Formula & Case & Method & Remark & Core-level C 1s binding energy (from the vacuum level of the adsorbate-free surface, calibrated to one measured line) [eV] \\
\hline
α-cristobalite SiO2(101) slab with single (Q3) silanols at a coverage of 4.9 nm⁻² & C atom (in C2H6GaO3; bonded to 3 H and Ga) of the adsorbed product of the step O-GaMe2* + O3 → O-GaMe(CH2-OOOH)* (earlier: GaMe3 binds at O-H and loses Me as CH4), coverage 0.61 per nm² & PBEsol ΔSCF on r2SCAN+rVV10 geometries & its lab check passed, but had no case like this; the product may have lower forms & 289.50 \\